Task: estimate the HSE06 result for a neutral vacancy on the aluminum sublattice (V_Al) (site 3 of 4) in In₂Al₂N₃As (Pm) (calculated in a cell of 32 atoms) (remark: doubtful).
Answer: density of states within about 0.4 eV of the Fermi level 0.122 states/eV per atom

Q: What does HISS give for alpha-CuP₂O₄H₄ (remark: doubtful)?
A: The calculated widest gap near the Fermi level is 5.309 eV.

Q: What does PBEsol give for a neutral vacancy on the niobium sublattice (V_Nb) in ZrNbSb (Pnma) (calculated in a cell of 24 atoms)?
A: The density of states within about 0.4 eV of the Fermi level is 0.504 states/eV per atom.

Task: estimate the rSCAN result for a WZ AlAs(112̄0) slab (18.0 Å thick) (remark: doubtful: it includes the strain energy of another functional's geometry).
Answer: surface energy 0.8 J/m²

Q: What does r²SCAN+SOC give for Pt₃CuAl₆ (P3m1)?
A: The density of states within about 0.4 eV of the Fermi level is 0.172 states/eV per atom.

Q: What does r²SCAN give for a (110) film of Zr₂NbIn (roughly 12 angstroms thick)?
A: The density of states within about 0.2 eV of the Fermi level is 1.075 states/eV per atom.

Task: estimate the HSE06 result for the neutral lanthanum self-interstitial (Laᵢ) in La₈SiGe₅ (I4̄) (calculated in a cell of 28 atoms).
Answer: density of states within about 0.4 eV of the Fermi level 0.475 states/eV per atom

Q: What does LDA give for a neutral vacancy on the sodium sublattice (V_Na) in NaAgIn₂Te₄ (I4̄) (calculated in a cell of 32 atoms)?
A: The calculated widest gap near the Fermi level is 0.497 eV and the calculated gap between filled and empty levels is 0.000 eV.

Q: What does r²SCAN+rVV10 give for a sheet of V3Te2 (I4/mmm) (1 layer)?
A: The density of states within about 0.2 eV of the Fermi level is 0.692 states/eV per atom.

Task: estimate the PBEsol result for Ba₃Sc₂ZrO₉ (P3̄m1).
Answer: formation energy -3.0 eV per atom

Task: estimate the r²SCAN result for a Co₂NiAl₅(100) slab (I4mm) (5.9 Å thick).
Answer: density of states within about 0.2 eV of the Fermi level 0.563 states/eV per atom

Task: estimate the r²SCAN result for a neutral vacancy on the niobium sublattice (V_Nb) (site 3 of 5) in TaNb₇AsP₇ (P2) (calculated in a cell of 32 atoms).
Answer: mean outward shift of the defect site's first shell of neighbours -0.008 Å and largest shift of a host atom 0.132 Å

Task: estimate the PBEsol result for a zirconium-for-titanium substitution (Zr_Ti) (site 2 of 2) in Ti₄GaC₂Se (P6̄m2) (1 of 16 replaced).
Answer: density of states within about 0.4 eV of the Fermi level 0.335 states/eV per atom

Task: estimate the GAM result for a neutral Cr vacancy (4-fold site) in RbCrCl3 (P-1) (30-atom cell) (remark: not the ground state).
Answer: calculated gap between filled and empty levels 0.126 eV

Task: estimate the PBEsol result for a neutral helium interstitial (Heᵢ) in NiAu₄Ag (P4/mmm) (supercell size: 24 atoms, reference: pure elements).
Answer: formation energy 3.7 eV

Q: What does r²SCAN0 give for half-Heusler HfRhAs (F4̄3m)?
A: The calculated band gap is 2.0 eV.

Task: estimate the vdW-DF-C09 result for a neutral silver-on-strontium antisite (Ag_Sr) (4-fold site) in Sr₃Ag₂ (R3̄) (calculated in a cell of 30 atoms).
Answer: density of states within about 0.4 eV of the Fermi level 0.636 states/eV per atom

Q: What does HSE06 give for Cs₂LiSb (Cmcm)?
A: The volume is 44 Å³ per atom.

Task: estimate the HSE06 result for the (001) surface of LaCrS3 (Pnma) (19.4 Å film).
Answer: largest spin moment on one atom 3.014 μB

Q: What does vdW-DF-cx give for Li₂BaSiTe₄ (I4̄2m)?
A: The calculated widest gap near the Fermi level is 0.933 eV and the calculated gap between filled and empty levels is 0.933 eV.

Q: What does MACE-MPA-0 (machine-learned potential) give for a HfMoSi₄(110) slab (P4/mmm) (4.5 Å thick)?
A: The surface energy is 1.6 J/m².

Task: estimate the BEEF-vdW result for Se substituting for S (site 2 of 2) in a sheet of W3MoS4Te4 (1 in 12).
Answer: electron affinity 4.1 eV

Q: What does PBEsol give for the (010) surface of TaNbMnB4 (Imm2) (8.0 Å film)?
A: The net magnetic moment is 0.3 μB per atom.

Q: What does PET-OMat-S (machine-learned potential) give for a tantalum-for-zinc substitution (Ta_Zn) in chalcopyrite ZnSnP₂ (1 of 8 replaced)?
A: The substitution energy is 1.8 eV.